Simulation summary

Crystal; Space group; System; Functional; Result; measured
β-titanium tribromide; -; -; r2SCAN+U+rVV10; "mass per unit volume 4.12 g/cm³; ΔE vs. competing phases 20 meV/atom"; TiBr3 (phase not stated): density = 4.24 g/cm³ (293 K, pycnometry)
rhombohedral TlAgLu2Se4; No. 166; -; r2SCAN+rVV10; "mass per unit volume 8.02 g/cm³; ΔE vs. competing phases 13 meV/atom"; -
orthorhombic K2PtS2; No. 71; -; DFT (PBE); "mass per unit volume 4.49 g/cm³; ΔE vs. competing phases -90 meV/atom; energy of cohesion 3.63 eV per atom"; -
tetragonal Tl2MnSnTe4; No. 121; -; r2SCAN+rVV10; "mass per unit volume 7.07 g/cm³; ΔE vs. competing phases -12 meV/atom; energy of cohesion 3.09 eV per atom"; -
monoclinic PBrCl8; No. 8; -; r2SCAN+D4; "mass per unit volume 2.30 g/cm³; ΔE vs. competing phases 74 meV/atom"; -
monoclinic Li2YScMg2Si3; No. 6; -; DFT (PBE); "mass per unit volume 2.64 g/cm³; energy of cohesion 3.56 eV per atom; DOS at EF 0.05 per eV per atom"; -
wurtzite manganese(II) oxide; -; -; PBE+U; mass per unit volume 4.22 g/cm³; MnO (Fm-3m): density = 5.43 g/cm³ (293 K)
orthorhombic LiAg2Te; No. 63; -; r2SCAN+rVV10; "mass per unit volume 6.81 g/cm³; ΔE vs. competing phases 118 meV/atom; energy of cohesion 2.97 eV per atom; DOS at EF 0.11 per eV per atom"; -
monoclinic Co2WCl7; No. 13; -; r2SCAN+U+rVV10; mass per unit volume 3.52 g/cm³; -
monoclinic Li2TiSe3; No. 12; -; DFT (r2SCAN); "mass per unit volume 4.32 g/cm³; ΔE vs. competing phases -1 meV/atom; energy of cohesion 3.93 eV per atom"; -
monoclinic KLaSiSe4; No. 4; -; r2SCAN+rVV10; "mass per unit volume 4.31 g/cm³; ΔE vs. competing phases -43 meV/atom; energy of cohesion 4.47 eV per atom"; -
tetragonal LiMg2InTe4; No. 121; -; r2SCAN+rVV10; "mass per unit volume 4.27 g/cm³; energy of cohesion 3.12 eV per atom"; -
tetragonal La2Au2Bi; No. 127; -; DFT (PBE); "mass per unit volume 10.46 g/cm³; energy of cohesion 4.29 eV per atom; DOS at EF 0.51 per eV per atom"; -
orthorhombic iron oxyfluoride; No. 31; -; DFT (PBE); "mass per unit volume 4.51 g/cm³; ΔE vs. competing phases -10 meV/atom; energy of cohesion 4.76 eV per atom"; FeOF (rutile, P42/mnm): density = 4.56 g/cm³ (X-ray density, X-ray cell)
hexagonal VMoN2; No. 187; -; DFT (PBE); "mass per unit volume 7.71 g/cm³; energy of cohesion 6.32 eV per atom; DOS at EF 0.49 per eV per atom"; -
Sc4NiTe2; I4/mcm; -; DFT (PBE); "mass per unit volume 5.09 g/cm³; ΔE vs. competing phases 60 meV/atom; energy of cohesion 4.51 eV per atom; DOS at EF 1.15 per eV per atom"; -
zinc-blende manganese telluride; -; -; r2SCAN+rVV10; "mass per unit volume 4.91 g/cm³; ΔE vs. competing phases 17 meV/atom; energy of cohesion 3.52 eV per atom"; "MnTe (P63/mmc): cohesive energy = 585 kJ/mol (heats of formation); MnTe (α, NiAs type, P63/mmc): density = 6.08 g/cm³ (293 K, X-ray unit cell volume)"
triclinic Si2N2H3Cl13; No. 1; -; PBE+D3; mass per unit volume 1.83 g/cm³; -
tetragonal Lu5IrSb2; No. 140; -; DFT (r2SCAN); "mass per unit volume 10.82 g/cm³; ΔE vs. competing phases 29 meV/atom; energy of cohesion 5.19 eV per atom; DOS at EF 0.46 per eV per atom"; -
hexagonal YNi6B4; No. 187; -; DFT (r2SCAN); "mass per unit volume 7.52 g/cm³; ΔE vs. competing phases 115 meV/atom; energy of cohesion 5.51 eV per atom; DOS at EF 0.55 per eV per atom"; -
orthorhombic Nb7B6C3; No. 65; -; DFT (PBE); "mass per unit volume 7.36 g/cm³; ΔE vs. competing phases -11 meV/atom; energy of cohesion 7.59 eV per atom; DOS at EF 0.21 per eV per atom"; -
Mn3GeN; I4/mcm; -; DFT (r2SCAN); "mass per unit volume 6.66 g/cm³; ΔE vs. competing phases 9 meV/atom; energy of cohesion 4.06 eV per atom; DOS at EF 0.39 per eV per atom"; -
CuNi2O3; P3121; -; DFT (r2SCAN); "mass per unit volume 6.87 g/cm³; ΔE vs. competing phases 32 meV/atom; energy of cohesion 4.62 eV per atom"; -
VRu2Rh; Cmcm; no spin; DFT (r2SCAN); "mass per unit volume 10.99 g/cm³; energy of cohesion 5.92 eV per atom; DOS at EF 0.907 per eV per atom"; -
tetragonal Li2Sc3Pd3; No. 99; -; DFT (PBE); "mass per unit volume 5.34 g/cm³; ΔE vs. competing phases 50 meV/atom; energy of cohesion 3.96 eV per atom; DOS at EF 0.55 per eV per atom"; -
orthorhombic Sr2Sn; No. 62; -; DFT (r2SCAN); "mass per unit volume 4.25 g/cm³; ΔE vs. competing phases -65 meV/atom; energy of cohesion 3.04 eV per atom"; density = 4.29 g/cm³ (NiSiTi type, X-ray diffraction)
RbRuOF4; C2/m; -; r2SCAN+rVV10; "mass per unit volume 4.57 g/cm³; ΔE vs. competing phases 2 meV/atom; energy of cohesion 4.22 eV per atom"; -
orthorhombic HfRhSi; No. 62; -; DFT (r2SCAN); "mass per unit volume 10.97 g/cm³; ΔE vs. competing phases -60 meV/atom; energy of cohesion 6.61 eV per atom; DOS at EF 0.64 per eV per atom"; -
C8H10S2; P1; -; r2SCAN+D4; "mass per unit volume 1.38 g/cm³; ΔE vs. competing phases 126 meV/atom"; -
triclinic Rb2NaAs7; No. 1; -; DFT (r2SCAN); "mass per unit volume 3.55 g/cm³; ΔE vs. competing phases 41 meV/atom; energy of cohesion 2.66 eV per atom"; -
hexagonal Th2OsTe; No. 194; -; DFT (PBE); "mass per unit volume 11.04 g/cm³; ΔE vs. competing phases -150 meV/atom; energy of cohesion 6.68 eV per atom; DOS at EF 0.30 per eV per atom"; -
trigonal CuScHfS4; No. 156; -; r2SCAN+rVV10; "mass per unit volume 4.99 g/cm³; ΔE vs. competing phases 76 meV/atom; energy of cohesion 5.49 eV per atom"; -